KSn$_2$SbTe$_4$ (space group P2/m, No. 10), no spin by r2SCAN+rVV10 → density 5.78 g/cm³, cohesive energy 2.96 eV/atom, states at Fermi level 0.193 per eV per atom
Pt2TeI2 (space group I-4m2) by r2SCAN+D4 → density 8.40 g/cm³, energy above competing phases 39 meV/atom
Zr$_3$Cu (space group P4/mmm, No. 123) by LDA → density 7.39 g/cm³, states at Fermi level 0.79 per eV per atom
AgSbP$_{14}$ (space group Pnma, No. 62) by r²SCAN → density 3.08 g/cm³, energy above competing phases -16 meV/atom, cohesive energy 3.34 eV/atom
LaZn2Al2 (space group I4/mmm) by r²SCAN → density 5.44 g/cm³, energy above competing phases -36 meV/atom, cohesive energy 3.32 eV/atom, states at Fermi level 0.30 per eV per atom
RbAuCd4As2 (space group R-3m) by r²SCAN → density 6.73 g/cm³, energy above competing phases -3 meV/atom, cohesive energy 2.12 eV/atom, states at Fermi level 0.10 per eV per atom
AlB2-type DyGa$_2$ by r²SCAN → density 8.10 g/cm³, energy above competing phases -75 meV/atom, states at Fermi level 0.35 per eV per atom
ClOF3 (space group P-1) by r2SCAN+rVV10 → density 2.53 g/cm³, energy above competing phases 19 meV/atom, cohesive energy 1.95 eV/atom
RuRhAl$_2$ (space group Fm-3m, No. 225) by r²SCAN → density 8.13 g/cm³, energy above competing phases -19 meV/atom, cohesive energy 5.73 eV/atom, states at Fermi level 0.25 per eV per atom
Ca$_4$Al$_8$TeSe$_{15}$ (space group P2, No. 3) by r²SCAN → density 3.87 g/cm³, cohesive energy 4.13 eV/atom
Ni$_2$InSbO$_6$ (space group R3, No. 146) by r2SCAN+U → density 6.70 g/cm³
Hg3(SO4)S2 (space group R3m) by rev-vdW-DF2 → density 4.55 g/cm³